Simulation summary

With DFT (PBEsol), we obtain for Fe6Be3Ga2Si5 [P4/mmm] a formation energy from the elements of -0.37 eV per atom.